Simulation summary

crystal & symmetry & method & remark & formation energy [eV/atom] \\
\hline
Sc2TaNbO8 & Pnc2 & DFT (PBEsol) & - & -3.16 \\
LuCr2AlO6 & R3 & DFT (PBEsol) & - & -2.60 \\
In4Hf2PbO12 & P1 & r2SCAN meta-GGA & - & -2.34 \\
Cr$_5$Pb & Cmmm & RPA@r2SCAN & - & 0.41 \\
BaO$_8$P$_2$Pb$_2$ & R3m & DFT (PBEsol) & - & -2.32 \\
MgZrAu & P4/nmm & rev-vdW-DF2 & - & -0.47 \\
C$_2$GaTa$_3$ & P6$_3$/mmc & OFR2 & doubtful: it includes the strain energy of another functional's geometry & -0.64 \\
O$_3$PbSn & I4/mcm & revTPSS & doubtful: it includes the strain energy of another functional's geometry & -1.54 \\